DFT results

1. ScB3C3 (P6322, No. 182): r²SCAN+rVV10 volume 10.2 Å³/atom
2. Y2NiCoO6 (R-3, No. 148): r²SCAN+U volume 10.6 Å³/atom
3. spinel ZnCo2O4: r²SCAN+U volume 9.4 Å³/atom
4. Rb2(NO2)Cl (Pmn21, No. 31): HSE06+D3 volume 25.4 Å³/atom
5. BaMg2Al2 (I4/mmm): DFT-r2SCAN volume 27.5 Å³/atom
6. Na2GeTe3 (Cmc21, No. 36): r²SCAN+rVV10 volume 35.9 Å³/atom
7. KH4ClF4 (C2): r²SCAN+rVV10 volume 12.5 Å³/atom
8. Li2Th(CN2)3 (P3112, No. 151): DFT-r2SCAN volume 12.9 Å³/atom